{"compound": "gaseous PH2(SiH3)", "system": "name: (silyl)phosphine", "method": "CCSD(T)//ωB97X-D3(BJ)", "remark": "not checked against measurements", "VIE [eV]": 9.93, "adiabatic ionisation energy [eV]": 9.01}
{"compound": "gaseous SiMeCl", "system": "name: chloro(methyl)silicon", "method": "r2SCAN-D4//ωB97X-D3(BJ)", "remark": "not checked against measurements", "VIE [eV]": 8.71, "adiabatic ionisation energy [eV]": 8.29, "electron affinity (vertical) [eV]": 0.84, "anion vertical detachment energy [eV]": 1.17}